Calculated properties

Formula, Space group, Method, Result
CaCu2Na2Se6Si2, #5, "the study of doping limits (r2SCAN+rVV10, against HSE06's band edges)", "lowest Fermi level attainable by p-type doping, referenced to the VBM 0.80 eV; E_C − E_F at the n-type doping limit 1.57 eV; lower of the two doping limits, each measured into the gap from its band edge 0.80 eV"
ordered ZrSe1.75S0.25, #156, "the study of doping limits (r2SCAN+rVV10, against HSE06's band edges)", "lowest Fermi level attainable by p-type doping, referenced to the VBM 0.26 eV; E_C − E_F at the n-type doping limit -0.81 eV"